Computed values

Y₂GaSi₂, (100)-oriented film, with a thickness of about 8 Å, orientation given in the ordered crystal's own axes by HISS → work function 3.66 eV